{"formula": "Y2PtAg", "sg": "Fm-3m", "xc": "PBEsol", "average DOS within approximately ±0.2 eV of the Fermi level [states/eV per atom]": 0.667, "average Fermi velocity [10⁵ m/s]": 5.192, "Hill-averaged shear modulus G_H [GPa]": 33.69, "Young's modulus (Voigt–Reuss–Hill average) [GPa]": 90.79, "stiffness matrix element C11 [GPa]": 138.6, "stiffness matrix element C12 [GPa]": 79.44}